DFT results

HSE06 on r2SCAN geometries gives an O atom (bonded to 2 In and 2 Zn; 3.61 Å from the defect) at an O vacancy (charge +2; the missing O was bonded to 2 In and 1 Zn; nearest metals Zn at 2.3 Å, In at 2.5 Å, In at 2.9 Å, Zn at 3.2 Å and In at 3.2 Å) in indium zinc oxide (amorphous, 5 In per 1 Zn) (remark: such values missed their lab check; a learned potential made the glass) an electric quadrupole coupling constant C_Q of the O-17 nucleus of 2.19 MHz.